Computed values

r2SCAN-D4//ωB97X-D3(BJ) gives RuCl2(CO)3 + N2H4 → Ru(NH2NH)Cl(CO)3 + HCl (gas-phase protonolysis) (remark: the same calculation in ωB97M-V missed its lab check on activation energies) a transition-state enthalpy at 298 K (relative to the separated reactants, singlet path, step 1 of 2) of -43.3 kJ/mol. PBE0-D3(BJ)//ωB97X-D3(BJ) gives the gas-phase silylation Rh(Me-amd)(CO)2 + Si2H6 → Rh(SiH3)(CO)2 + SiH3N(C(CH3)(NCH3))(CH3) (Me-amd: N,N'-dimethylacetamidinate) (remark: not checked against measurements) a transition-state enthalpy at 298 K (relative to the separated reactants, singlet path, step 2 of 2) of -14.3 kJ/mol. PBE0-D3(BJ)//ωB97X-D3(BJ) predicts that the gas-phase oxidative addition TaHCp2 + N2H4 → TaH(NH2)2Cp2 (remark: the same calculation in ωB97M-V missed its lab check on activation energies; strong spin-orbit coupling is left out) has a transition-state enthalpy at 298 K (relative to the separated reactants, triplet path, step 1 of 2) of 83.7 kJ/mol. CCSD(T)//ωB97X-D3(BJ) predicts that the gas-phase ligand exchange RhCl3 + In(CH3)3 → Rh(CH3)Cl2 + In(CH3)2Cl (remark: not checked against measurements; a ground state's spin is unsure; part of the path wasn't followed, so the barrier may be higher; its basis overbinds saddles with such heavy atoms, so the barrier is probably too low) has a transition-state enthalpy at 298 K (relative to the separated reactants, singlet path) of -147.8 kJ/mol. PBE0-D3(BJ)//ωB97X-D3(BJ) gives the gas-phase ligand exchange Cu(P(CH3)3)Cp + Al(CH3)3 → Cu(P(CH3)3)(CH3) + Al(CH3)2Cp (remark: not checked against measurements) a transition-state enthalpy at 298 K (relative to the separated reactants, singlet path, step 1 of 2) of -38.4 kJ/mol. PBE0-D3(BJ)//ωB97X-D3(BJ) gives the gas-phase protolysis Mo(CH2CHCH2)4 + HCl → Mo(CH2CHCH2)3Cl + CH3CHCH2 (remark: the same calculation in ωB97M-V missed its lab check on activation energies) a transition-state enthalpy at 298 K (relative to the separated reactants, singlet path, step 1 of 2) of 72.1 kJ/mol. PBE0-D3(BJ)//ωB97X-D3(BJ) predicts that the gas-phase ligand exchange SiH2I2 + Al(N(CH3)2)3 → SiHI2N(CH3)2 + AlH(N(CH3)2)2 (remark: not checked against measurements; the saddle lies below the separated products; part of the path wasn't followed, so the barrier may be higher; a far lower saddle may exist) has a transition-state enthalpy at 298 K (relative to the separated reactants, singlet path) of -15.8 kJ/mol. PBE0-D3(BJ)//ωB97X-D3(BJ) predicts that the gas-phase ligand exchange Ru(CH3)Cp(CO)2 + Zn(C2H5)2 → Ru(C2H5)Cp(CO)2 + Zn(C2H5)(CH3) (remark: not checked against measurements; DFT didn't confirm the whole path; a lower saddle may exist; part of the path wasn't followed, so the barrier may be higher) has a transition-state enthalpy at 298 K (relative to the separated reactants, singlet path) of 142.5 kJ/mol. ωB97M-V//ωB97X-D3(BJ) predicts that the gas-phase exchange PtH(CH<sub>3</sub>)(cod) + SiH<sub>4</sub> = PtH<sub>2</sub>(cod) + SiH<sub>3</sub>CH<sub>3</sub> (cod: 1,5-cyclooctadiene) (remark: not checked against measurements) has a transition-state enthalpy at 298 K (relative to the separated reactants, singlet path, step 2 of 2) of 77.6 kJ/mol. r2SCAN-D4//ωB97X-D3(BJ) predicts that the vapor-phase conversion of RhCl(CO)<sub>2</sub> and GeH<sub>4</sub> into RhH(CO)<sub>2</sub> and GeH<sub>3</sub>Cl by exchange of ligands (remark: not checked against measurements) has a transition-state enthalpy at 298 K (relative to the separated reactants, singlet path, step 2 of 2) of -32.0 kJ/mol. PW6B95-D3(BJ)//ωB97X-D3(BJ) predicts that the vapor-phase conversion of WOF<sub>4</sub> and BCl<sub>3</sub> into WOClF<sub>3</sub> and BCl<sub>2</sub>F by exchange of ligands (remark: not checked against measurements) has a transition-state enthalpy at 298 K (relative to the separated reactants, singlet path, step 2 of 2) of 15.1 kJ/mol. ωB97M-V//ωB97X-D3(BJ) predicts that the formation of Ti(N(CH<sub>3</sub>)<sub>2</sub>)3(SiHCl<sub>2</sub>) and HN(CH<sub>3</sub>)<sub>2</sub> from Ti(N(CH<sub>3</sub>)<sub>2</sub>)4 and SiH<sub>2</sub>Cl<sub>2</sub> in the gas phase (remark: not checked against measurements; part of the path wasn't followed, so the barrier may be higher) has a transition-state enthalpy at 298 K (relative to the separated reactants, singlet path, step 1 of 2) of 62.8 kJ/mol. ωB97M-V//ωB97X-D3(BJ) gives the gas-phase ligand exchange Ir(CH2CHCHCH2)Cp + AlCl3 → Ir(CH2CHCHCH2)Cl + AlCpCl2 (remark: not checked against measurements) a transition-state enthalpy at 298 K (relative to the separated reactants, singlet path, step 1 of 2) of 20.3 kJ/mol. PBE0-D3(BJ)//ωB97X-D3(BJ) predicts that the gas-phase reaction Hf(CH3O)(MeCp)2(CH3) + HOSiH2OSiH2OH → Hf(OSiH2OSiH2OH)(CH3O)(MeCp)(CH3) + MeCpH (path: direct proton transfer from the second OH; second reactant: a molecular model of a pair of neighbouring silanols; surface modeled: silica; MeCpH: 1-methylcyclopentadiene) (remark: not checked against measurements; part of the path wasn't followed, so the barrier may be higher) has a transition-state enthalpy at 298 K (relative to the separated reactants, singlet path, step 2 of 2) of 11.5 kJ/mol. ωB97M-V//ωB97X-D3(BJ) predicts that the gas-phase ligand exchange Mo(N(CH3)2)4 + AlH3 → MoH(N(CH3)2)3 + AlH2(N(CH3)2) (remark: not checked against measurements) has a transition-state enthalpy at 298 K (relative to the separated reactants, singlet path, step 2 of 2) of -117.2 kJ/mol. PW6B95-D3(BJ)//ωB97X-D3(BJ) predicts that the gas-phase addition MoO2(acac)2 + BH3 → MoH(O)(BH2O)(acac)2 (acac: acetylacetonate) (remark: not checked against measurements) has a transition-state enthalpy at 298 K (relative to the separated reactants, singlet path, step 1 of 2) of -42.6 kJ/mol. r2SCAN-D4//ωB97X-D3(BJ) (ωB97X-V for some structures) gives the vapor-phase conversion of W(CH<sub>3</sub>)<sub>6</sub> and AlH<sub>3</sub> into WH(CH<sub>3</sub>)<sub>5</sub> and AlH<sub>2</sub>(CH<sub>3</sub>) by exchange of ligands (remark: not checked against measurements) a transition-state enthalpy at 298 K (relative to the separated reactants, singlet path, step 1 of 2) of -21.4 kJ/mol. ωB97M-V//ωB97X-D3(BJ) gives the gas-phase ligand exchange Pt(acac)2 + SiCl4 → Pt(acac)Cl + SiCl3OC(CH3)(CHC(CH3)(O)) (acac: acetylacetonate) (remark: not checked against measurements) a transition-state enthalpy at 298 K (relative to the separated reactants, singlet path, step 1 of 2) of 112.5 kJ/mol. PW6B95-D3(BJ)//ωB97X-D3(BJ) predicts that the gas-phase addition MoO2(acac)2 + HCHO → Mo(HCOO)(acac)2(OH) (acac: acetylacetonate) (remark: not checked against measurements) has a transition-state enthalpy at 298 K (relative to the separated reactants, triplet path, step 2 of 2) of 160.3 kJ/mol. ωB97M-V//ωB97X-D3(BJ) predicts that the gas-phase protolysis Pt(MeCp)(CH3)3 + HBr → Pt(MeCp)(CH3)2Br + CH4 (remark: this method missed its lab check on activation energies) has a transition-state enthalpy at 298 K (relative to the separated reactants, singlet path, step 2 of 2) of 80.7 kJ/mol. PW6B95-D3(BJ)//ωB97X-D3(BJ) gives the gas-phase protolysis Ru(CH3)Cp(CO)2 + HCOOH → Ru(HCOO)Cp(CO)2 + CH4 (remark: the same calculation in ωB97M-V missed its lab check on activation energies; one step's saddle wasn't found in DFT) a transition-state enthalpy at 298 K (relative to the separated reactants, singlet path, step 1 of 2) of 107.5 kJ/mol. ωB97M-V//ωB97X-D3(BJ) gives the vapor-phase conversion of MoOF<sub>4</sub> and Al(C<sub>2</sub>H<sub>5</sub>)<sub>3</sub> into MoO(C<sub>2</sub>H<sub>5</sub>)F<sub>3</sub> and Al(C<sub>2</sub>H<sub>5</sub>)<sub>2</sub>F by exchange of ligands (remark: not checked against measurements) a transition-state enthalpy at 298 K (relative to the separated reactants, singlet path, step 2 of 2) of -63.5 kJ/mol.